Crystal & Symmetry & Case & Method & Lowest zone-center optical phonon frequency (negative if imaginary) [cm⁻¹] \\
\hline
InGaN2 & P-4m2 & +1% biaxial strain in the (001) plane, other dimensions held & PBEsol & 146.5 \\